{"compound": "trirutile TiLi2F6", "system": "under biaxial strain of -3% in the (001) plane", "method": "DFT (PBEsol)", "relative change in the (001) interplanar spacing [%]": 1.804}
{"compound": "B7N6P", "space_group": "I-4m2", "system": "under biaxial strain of +0.75% in the (001) plane", "method": "DFT (PBEsol)", "relative change in the (001) interplanar spacing [%]": -0.516}
{"compound": "InGa2PBi2", "space_group": "I-4m2", "system": "+3% biaxial strain in the (001) plane", "method": "DFT (PBEsol)", "relative change in the (001) interplanar spacing [%]": -3.356}
{"compound": "Al5NiCo4", "space_group": "P4/m", "system": "under biaxial strain of -2.4% in the (001) plane", "method": "DFT (PBE)", "relative change in the (001) interplanar spacing [%]": 3.400}
{"compound": "Hf4Co4Si7", "space_group": "I4/mmm", "system": "under biaxial strain of -3% in the (001) plane", "method": "DFT (PBE)", "relative change in the (001) interplanar spacing [%]": 1.673}
{"compound": "ordered Ba0.5Ca0.5TiO3", "space_group": "P4/mmm", "system": "under biaxial strain of -0.75% in the (001) plane", "method": "DFT (PBEsol)", "relative change in the (001) interplanar spacing [%]": 0.476}
{"compound": "t-HfO2", "system": "under biaxial strain of -2% in the (001) plane", "method": "DFT (PBEsol)", "relative change in the (001) interplanar spacing [%]": 0.956}
{"compound": "TiMoTe4", "space_group": "P4/mmm", "system": "under biaxial strain of -0.75% in the (001) plane", "method": "DFT (PBEsol)", "relative change in the (001) interplanar spacing [%]": 0.933}
{"compound": "MnNbN", "space_group": "I4_1md", "system": "under biaxial strain of +1% in the (001) plane", "method": "DFT (PBEsol)", "relative change in the (001) interplanar spacing [%]": -1.296}
{"compound": "rutile SnO2", "space_group": "P42/mnm", "system": "-1% biaxial strain in the (001) plane", "method": "DFT (PBEsol)", "relative change in the (001) interplanar spacing [%]": 0.742}
{"compound": "VZrC2", "space_group": "P4/mmm", "system": "under biaxial strain of +1.5% in the (001) plane", "method": "DFT (PBEsol)", "relative change in the (001) interplanar spacing [%]": -0.586}
{"compound": "SnSrO3", "space_group": "P4/mbm", "system": "under biaxial strain of +0.8% in the (001) plane", "method": "DFT (PBE)", "relative change in the (001) interplanar spacing [%]": -0.537}